Simulation summary

Calculations on CaLa₂Zn in No. 123 (+0.8% equibiaxial strain in (100)) with r2SCAN yield a D(E) averaged from about 0.2 eV below to about 0.2 eV above EF of 1.085 states/eV per atom, a mean carrier speed at the Fermi energy of 2.564 10⁵ m/s, an E_strained − E_unstrained of 0.565 meV/atom and an average in-plane stress (σxx + σyy)/2 (tensile > 0) of 0.315 GPa.

With LDA, we obtain for Ti₅Fe in No. 123 a D(E) averaged from about 0.2 eV below to about 0.2 eV above EF of 1.165 states/eV per atom.

Calculations on Bi2Te3-type In2Te3 in R-3m (+3% uniaxial strain along [11-20]) with LDA (remark: doubtful: the result may owe much to the strain of another method's geometry) yield a D(E) averaged from about 0.2 eV below to about 0.2 eV above EF of 0.322 states/eV per atom.

With HSE06, we obtain for La₂PtAgZn₄ in No. 38 a D(E) averaged from about 0.2 eV below to about 0.2 eV above EF of 0.441 states/eV per atom.

With HSE06, we obtain for In₄BiSb₂Se in No. 121 (+2% (100) biaxial strain, out-of-plane dimension fixed) a D(E) averaged from about 0.2 eV below to about 0.2 eV above EF of 0.236 states/eV per atom, an E_strained − E_unstrained of 7.061 meV/atom and an average in-plane stress (σxx + σyy)/2 (tensile > 0) of 1.510 GPa.

Calculations on Ag₃In in No. 187 (lattice fixed to that of Ag₃Al) with r2SCAN yield a D(E) averaged from about 0.2 eV below to about 0.2 eV above EF of 0.207 states/eV per atom and a mean carrier speed at the Fermi energy of 12.11 10⁵ m/s.

With vdW-DF2, we obtain for CaPd2Zn2 in I4/mmm a D(E) averaged from about 0.2 eV below to about 0.2 eV above EF of 0.352 states/eV per atom.

With PBEsol, we obtain for Cr₃Al in No. 225 (lattice fixed to that of Co₃Al) a D(E) averaged from about 0.2 eV below to about 0.2 eV above EF of 1.026 states/eV per atom, a mean carrier speed at the Fermi energy of 2.836 10⁵ m/s and a max. atomic spin moment ms of 0.000 μ_B.

Calculations on AuCu₄ in No. 87 with WC yield a D(E) averaged from about 0.2 eV below to about 0.2 eV above EF of 0.283 states/eV per atom.

Calculations on HfPbSe₃Te in No. 156 (+2.4% equibiaxial strain in (0001)) with rVV10 yield a D(E) averaged from about 0.2 eV below to about 0.2 eV above EF of 0.322 states/eV per atom, an E_strained − E_unstrained of 8.265 meV/atom and an average in-plane stress (σxx + σyy)/2 (tensile > 0) of 1.871 GPa.

Calculations on BaPdSbO6 in P312 with LDA yield a D(E) averaged from about 0.2 eV below to about 0.2 eV above EF of 0.823 states/eV per atom.

With revTPSS, we obtain for T′-lanthanum copper oxide (-1% equibiaxial strain in (001)) a D(E) averaged from about 0.2 eV below to about 0.2 eV above EF of 0.107 states/eV per atom.

With HSE06, we obtain for TiZn₂Al in No. 123 a D(E) averaged from about 0.2 eV below to about 0.2 eV above EF of 0.300 states/eV per atom, a mean carrier speed at the Fermi energy of 6.504 10⁵ m/s, a Voigt–Reuss–Hill shear modulus of 77.31 GPa, a Young's modulus E in the Hill approximation of 187.7 GPa, an elastic constant C11 of 196.4 GPa and an elastic constant C12 of 70.90 GPa.

Calculations on MgTaIr2 in Pmmm with PBEsol yield a D(E) averaged from about 0.2 eV below to about 0.2 eV above EF of 0.446 states/eV per atom, a mean carrier speed at the Fermi energy of 5.695 10⁵ m/s, a Voigt–Reuss–Hill shear modulus of 98.84 GPa, a Young's modulus E in the Hill approximation of 255.7 GPa, a ħω_p (directional average) of 5.748 eV and a ⟨ρλ⟩ (orientational average) of 10.52 10⁻¹⁶ Ω m².

Calculations on CaNi₂PdZn₂ in No. 164 with PBEsol yield a D(E) averaged from about 0.2 eV below to about 0.2 eV above EF of 0.432 states/eV per atom, a Voigt–Reuss–Hill shear modulus of 39.81 GPa, a Young's modulus E in the Hill approximation of 103.7 GPa, an elastic constant C11 of 196.2 GPa, an elastic constant C12 of 93.66 GPa and an elastic constant C13 of 51.09 GPa.

With HSE06, we obtain for La₂SbTe in No. 123 a D(E) averaged from about 0.2 eV below to about 0.2 eV above EF of 0.340 states/eV per atom and a mean carrier speed at the Fermi energy of 7.910 10⁵ m/s.

Calculations on YRh2PtB in P4/mmm with PBEsol+U yield a D(E) averaged from about 0.2 eV below to about 0.2 eV above EF of 0.056 states/eV per atom.

With r2SCAN, we obtain for Mo2AlRh in P4/mmm a D(E) averaged from about 0.2 eV below to about 0.2 eV above EF of 0.577 states/eV per atom, a mean carrier speed at the Fermi energy of 3.592 10⁵ m/s, a ħω_p (directional average) of 5.024 eV, a free-carrier plasma energy in the ab plane of 5.393 eV, a c-axis Drude plasma frequency of 4.189 eV and a ⟨ρλ⟩ (orientational average) of 10.43 10⁻¹⁶ Ω m².

With HSE06, we obtain for WGa₃ in No. 25 a D(E) averaged from about 0.2 eV below to about 0.2 eV above EF of 0.266 states/eV per atom and a mean carrier speed at the Fermi energy of 6.368 10⁵ m/s.

With LDA, we obtain for SnSe in P63mc (on the lattice of GeSe) a D(E) averaged from about 0.2 eV below to about 0.2 eV above EF of 0.323 states/eV per atom.

Calculations on Ti6CO2 in P-31m with PBEsol+U yield a D(E) averaged from about 0.2 eV below to about 0.2 eV above EF of 0.758 states/eV per atom.

With LDA, we obtain for D022 titanium trialuminide a D(E) averaged from about 0.2 eV below to about 0.2 eV above EF of 0.423 states/eV per atom and a mean carrier speed at the Fermi energy of 4.693 10⁵ m/s.

With r2SCAN, we obtain for Hg₇Cu in No. 69 (lattice fixed to that of Ag₇Cu) (remark: doubtful) a D(E) averaged from about 0.2 eV below to about 0.2 eV above EF of 0.337 states/eV per atom.

With LDA, we obtain for ZnPd₂In in No. 123 a D(E) averaged from about 0.2 eV below to about 0.2 eV above EF of 0.422 states/eV per atom, a mean carrier speed at the Fermi energy of 6.646 10⁵ m/s, a Voigt–Reuss–Hill shear modulus of 53.42 GPa, a Young's modulus E in the Hill approximation of 144.9 GPa, a VRH Poisson's ratio of 0.357 and a polycrystalline P-wave velocity of 4.705 km s⁻¹.